At the hybrid DFT (HSE06) level, In2S2Se in I41md (remark: doubtful: it includes the strain energy of another functional's geometry) shows a formation energy per atom of -0.64 eV atom⁻¹.
At the DFT (PBEsol) level, Ag5Te2Cl in C2/m, No. 12 (remark: doubtful: it relaxed to a cell whose proportions differ from the given one's by over 8%) shows a formation energy per atom of -0.07 eV atom⁻¹.
According to WC, Au6InAl in P4/mmm, No. 123 has a formation energy per atom of -0.17 eV atom⁻¹.
At the PET-MAD-S 1.6 (machine-learned potential) level, Sn6Ge5Pb in P3m1, No. 156 shows a formation energy per atom of 0.13 eV atom⁻¹.